Simulation summary

According to r²SCAN+rVV10, Ta6Nb (R-3) has a shear modulus of 64 GPa and a Young's modulus of 174 GPa.
According to r²SCAN+rVV10, InGeTe3 (R-3) has a density of 5.95 g/cm³, an energy above competing phases of -26 meV/atom and a cohesive energy of 3.11 eV/atom.
According to r²SCAN+rVV10, La₈Ge₃Te₄S (No. 166) has a shear modulus of 36 GPa and a Young's modulus of 89 GPa.
According to r²SCAN+rVV10, ZrPt₈ (No. 139) has a density of 19.61 g/cm³, an energy above competing phases of -36 meV/atom, a cohesive energy of 6.65 eV/atom and a states at Fermi level of 0.91 per eV per atom.
According to r²SCANh, In26CN27 (F-43m) has a net moment of 0.00 μB/atom.
According to PBEsol, Ti₅Si₂Sb (No. 140) has a shear modulus of 84 GPa and a Young's modulus of 210 GPa.
According to r²SCAN, Ag2CdZn3Ga2S8 (P1) has a density of 4.50 g/cm³, an energy above competing phases of 8 meV/atom and a cohesive energy of 3.31 eV/atom.
At the r²SCAN+rVV10 level, Ca₂AgInTe₄ (No. 121) shows a net moment of 0.00 μB/atom.
According to r²SCAN+rVV10, CeZr6O14 (Pmm2) has a volume of 11.5 Å³/atom.
According to HSE06, trigonal Na₃InCl₆ has a net moment of 0.00 μB/atom.
At the r²SCAN level, interstitial P (Pᵢ) in B1 InP shows a volume that one added P atom takes up of 31.8 Å³ and a change of the cell's net moment with one P atom added of 0.00 μB.
According to r²SCAN+D4, a (0001)-oriented AsTe surface (No. 164) has a work function of 4.48 eV.
At the r²SCAN level, ZrCoGa (No. 74) shows a bulk modulus of 134 GPa.
At the r²SCAN level, Ti₄In₂ON (No. 164) shows a calculated band gap of 0.00 eV.
According to r²SCAN, ThRu₂B₂ (No. 70) has a density of 10.19 g/cm³, an energy above competing phases of -51 meV/atom, a cohesive energy of 6.82 eV/atom and a states at Fermi level of 0.28 per eV per atom.
At the r²SCAN+rVV10 level, Lu₂SeS₂ (No. 71) shows a volume of 25.4 Å³/atom.
At the r²SCAN level, a (101)-oriented Ba₃Lu₂O₆ surface (No. 64) shows a surface energy of 0.82 J/m2.
According to r²SCAN+D4, ordered Zr₀.₅Ti₀.₅Se₂ (No. 10) has a bulk modulus of 32 GPa.
At the r²SCAN level, Sc₈RuCu₂ (No. 12) shows an energy of the cheapest swap of two unlike atoms of 0.93 eV.
According to r²SCAN, Ti₃O₅ (No. 12) has a largest atomic moment of 0.23 μB, a magnetisation of 0.00 T, a size of the spin polarisation at Fermi level of 0.00 % and a lead of parallel spins over the best other order of -4 meV per magnetic atom.
According to r²SCAN, Ti₂VC₃ (No. 71) has a bulk modulus of 282 GPa.
According to the study of doping limits (r²SCAN+rVV10, against HSE06's band edges), AgZnGaTe₃ (No. 8) has a n-type doping limit below the conduction-band bottom of 0.436 eV and a p-type doping limit above the valence-band top of -0.18 eV.
At the r²SCAN level, YNiIn (No. 189) shows a volume of 20.0 Å³/atom.
At the r²SCAN+rVV10 level, AsPO4 (Pnma) shows a density of 3.79 g/cm³, an energy above competing phases of -88 meV/atom and a cohesive energy of 4.92 eV/atom.
According to G₀W₀@r²SCAN, Ag₂ZnSiTe₄ (No. 82) has a calculated excess of the least direct gap over the band gap by G0W0, before the exciton of 0.00 eV.
At the the study of doping limits (r²SCAN+rVV10, against HSE06's band edges) level, defect chalcopyrite CdAl2Te4 (I-4) shows a n-type doping limit below the conduction-band bottom of 0.55 eV and a p-type doping limit above the valence-band top of 0.45 eV.
According to r²SCAN, the (010) surface of Mg4Mn5Te3O18 (P-1) has a surface energy of 0.91 J/m2.
According to r²SCAN+rVV10, Mg₃CoCr₈F₄₈ (No. 2) has a density of 3.45 g/cm³, an energy above competing phases of 10 meV/atom, a cohesive energy of 4.04 eV/atom and a states at Fermi level of 0.27 per eV per atom.
According to HSE06, ordered ZnSe₀.₂S₀.₈ (No. 82) has an energy of formation of -0.95 eV/atom.
At the r²SCAN level, a Li interstitial defect (Liᵢ) in SrZnO₂ (No. 62) (remark: may include the filling of a band) shows a binding energy of one added Li atom of -1.44 eV and a voltage for one added Li atom of -1.44 V.
At the r²SCAN+rVV10 level, Y₂SiSe (No. 166) shows a net moment of 0.00 μB/atom.
According to r²SCAN, Cu₈Ga₇AlO₁₆ (No. 1) has an electronic permittivity by r2SCAN of 5.91.